Simulation summary

compound, space group, theory, atomic volume [A^3/atom]
In6As5N, P31m, r2SCAN meta-GGA, 25.8